Task: estimate the r2SCAN result for rhombohedral intermetallic Ca₃PtZn₈ (R3̄m).
Answer: Re εr at 633 nm wavelength -11 and imaginary part of the dielectric function at 633 nm 22

Q: What does r2SCAN give for Li2MgPuSe4 (P2/m)?
A: The volume per atom is 22.1 A^3/atom.